Simulation summary

Formula, Space group, Case, Method, Em(V_H) [eV]
tetragonal MgNa₃H₅, P4/mbm, "ion: H, by: vacancy, directions: 1", "r2SCAN (on a learned potential's structures, which DFT didn't relax again where its forces were small, with any size correction from that potential's own relaxations)", 0.14